formula	symmetry	system	functional	remark	substitution energy E_sub [eV]
Ti4Al2CN	P-3m1	Ga substituting for Al, 1 in 8	DFT (LDA)	doubtful: it includes the strain energy of another functional's geometry	-0.22
CsCl-type rubidium iodide	-	S-on-I substitution (SI), 1/16 substitution	MACE-MPA-0+D3(BJ) (machine-learned potential)	-	2.32